Simulation summary

With ωB97M-V//r²SCAN+rVV10 with a CCSD(T) cluster correction, we obtain for the reaction O-H* + SiHCl3 → O-SiHCl2* + HCl (first ligand exchange) on α-cristobalite SiO2(101) with 4.9 single Si-OH groups per nm² (1.63 nm² simulation cell) (remark: r2SCAN+rVV10 missed its lab check on barriers) an activation barrier relative to the adsorbed state of 0.86 eV, an energy of the transition state above the separated reactants of 0.41 eV, a backward barrier from the adsorbed products of 1.24 eV and an energetic span δE, max(Ej − Ei) with state j after state i, desorption included of 0.86 eV. Calculations on the reaction NH3(g) → NH2* + H* (dissociative adsorption) at the two atoms of one dimer (bare Si and bare Si) on clean (001) surface of silicon with 2×1 periodicity (2.36 nm² simulation cell) with RPBE//r²SCAN+rVV10 (remark: r2SCAN+rVV10 missed its lab check on barriers) yield an activation barrier relative to the adsorbed state of 0.98 eV, an energy of the transition state above the separated reactants of -0.11 eV and a reverse reaction barrier of 1.60 eV. With ωB97M-V//r²SCAN+rVV10 with a CCSD(T) cluster correction, we obtain for the reaction Cl* + H* → HCl(g) (recombinative desorption) at the two atoms of one dimer (Ge-Cl and Ge-H) on H/Si(001)-(2×1), H-covered everywhere but the reaction site (2.36 nm² simulation cell) (remark: r2SCAN+rVV10 missed its lab check on barriers; no saddle was found) an activation barrier of 2.19 eV. Calculations on the reaction Mo(CO)6 → MoC6O6* (in which the surface's Si-N bond parts) on amorphous Si3N4 with 4.3 F and 4.3 NH per nm² (1.16 nm² cell) with HSE06-D3(BJ)//r²SCAN+rVV10 (remark: r2SCAN+rVV10 missed its lab check on barriers; its edge-sharing tetrahedra may be unusually reactive; one patch of a glass that a learned potential made; the slab has a lower form) yield an activation energy from the adsorbed state of 2.06 eV and a saddle-point energy relative to the isolated reactants of 1.37 eV.